Calculated properties

GGA-PBEsol predicts that hexagonal In3AuAl3Ge2 (P-62m, hexagonal) (+1.2% biaxial strain in the (10-10) plane) has a density of states within about 0.2 eV of the Fermi level of 0.378 states/eV per atom and a mean in-plane stress, positive in tension of 1.389 GPa.

r2SCAN+D3(BJ) gives hexagonal HfZnGa (P63/mmc, hexagonal) a density of states within about 0.2 eV of the Fermi level of 0.325 states/eV per atom.

GGA-PBEsol gives tetragonal UCo5Si3 (P4/mmm, tetragonal) (remark: doubtful) a density of states within about 0.2 eV of the Fermi level of 1.616 states/eV per atom and a largest spin moment on one atom of 1.387 μB.

r2SCAN-L predicts that trigonal Ir2Co7Ni (P3m1, trigonal) (at 20 GPa) has a density of states within about 0.2 eV of the Fermi level of 0.930 states/eV per atom, a spin polarisation near the Fermi level of -21.23 % and a largest spin moment on one atom of 1.701 μB.

LAK gives V6PdGa (Pm-3) (on the lattice of Cr6PdGa) (remark: doubtful: a missing or small moment may come from starting with too little spin, or none) a density of states within about 0.2 eV of the Fermi level of 1.352 states/eV per atom.

r2SCAN meta-GGA predicts that orthorhombic CoPt3Ni2Si3 (Imm2, orthorhombic) (+0.5% uniaxial strain along [001]) has a density of states within about 0.2 eV of the Fermi level of 0.635 states/eV per atom, an energy relative to the unstrained cell of 0.206 meV/atom and a uniaxial stress, positive in tension of 0.793 GPa.

TM predicts that CeSF (P63/mmc) has a density of states within about 0.2 eV of the Fermi level of 1.277 states/eV per atom, a spin polarisation near the Fermi level of 98.67 % and a largest spin moment on one atom of 0.956 μB.

GGA-PBEsol predicts that hexagonal Rb2KAs (P63/mmc, hexagonal) has a density of states within about 0.2 eV of the Fermi level of 0.587 states/eV per atom.

MS-PBEl gives ZrNbSi2P2 (P4mm) a density of states within about 0.2 eV of the Fermi level of 0.220 states/eV per atom.

MVS gives bcc iron (-2.4% uniaxial strain along [111]) a density of states within about 0.2 eV of the Fermi level of 0.621 states/eV per atom, a mean Fermi velocity of 5.043 10⁵ m/s, a spin polarisation near the Fermi level of -62.86 % and a largest spin moment on one atom of 2.659 μB. In the lab, unstrained Fe (bcc, Im-3m) shows an ordered moment of 2.22 μB (for Fe, polarised neutron diffraction).

MS-PBEl gives orthorhombic Sc3RhNi2Ge3 (Amm2, orthorhombic) (+6.75% shear strain between [001] and [010]) a density of states within about 0.2 eV of the Fermi level of 0.477 states/eV per atom.

r2SCAN+rVV10+SOC gives tetragonal W3Ru4Ti (I4/mmm, tetragonal) a density of states within about 0.2 eV of the Fermi level of 0.591 states/eV per atom.

GGA-PBEsol predicts that tetragonal LuPtC2 (P4/nmm, tetragonal) has a density of states within about 0.2 eV of the Fermi level of 0.265 states/eV per atom.

rev-vdW-DF2 predicts that fluorite-type PtSn2 (Fm-3m) has a density of states within about 0.2 eV of the Fermi level of 0.377 states/eV per atom and a mean Fermi velocity of 8.735 10⁵ m/s.

vdW-DF3-opt2 predicts that hexagonal Zr3Ti3GaBi2 (P-62m, hexagonal) (+2.4% biaxial strain in the (0001) plane) has a density of states within about 0.2 eV of the Fermi level of 0.466 states/eV per atom.

LAK gives orthorhombic HfMoO5 (Amm2, orthorhombic) (at 2 GPa) (remark: doubtful: the average over energy may be far from the value at the Fermi level itself, and can even change the other way) a density of states within about 0.2 eV of the Fermi level of 0.383 states/eV per atom.

optB88-vdW gives TaVPt8 (Cmmm) (on the lattice of ZrTaPt8) (remark: doubtful: the average over energy may be far from the value at the Fermi level itself, and can even change the other way) a density of states within about 0.2 eV of the Fermi level of 1.268 states/eV per atom.

mBEEF predicts that rhombohedral NbSnS2Se2 (R3m, rhombohedral) (at 3 GPa) has a density of states within about 0.2 eV of the Fermi level of 0.641 states/eV per atom.

r2SCAN meta-GGA gives tetragonal Ru4AuGa5 (P4/mmm, tetragonal) a density of states within about 0.2 eV of the Fermi level of 0.517 states/eV per atom.

HISS gives rhombohedral Mo2W5 (R-3m, rhombohedral) (on the lattice of Ta2W5) a density of states within about 0.2 eV of the Fermi level of 0.299 states/eV per atom.

GGA-PBEsol gives tetragonal Sc4BiS3 (I4/mmm, tetragonal) (+2% uniaxial strain along [110]) a density of states within about 0.2 eV of the Fermi level of 0.475 states/eV per atom, an energy relative to the unstrained cell of 2.127 meV/atom and a uniaxial stress, positive in tension of 1.838 GPa.

SCAN+rVV10 predicts that trigonal InBP2 (P3m1, trigonal) (+0.75% biaxial strain in the (0001) plane) has a density of states within about 0.2 eV of the Fermi level of 0.084 states/eV per atom.

r2SCAN+D3(BJ) gives tetragonal yttrium disilicide (+3.6% biaxial strain in the (001) plane, other dimensions held) a density of states within about 0.2 eV of the Fermi level of 0.443 states/eV per atom, an energy relative to the unstrained cell of 28.04 meV/atom and a mean in-plane stress, positive in tension of 5.832 GPa.

DFT-LDA gives tetragonal Hf4WN4 (I4/m, tetragonal) (+1.2% biaxial strain in the (100) plane) a density of states within about 0.2 eV of the Fermi level of 0.191 states/eV per atom.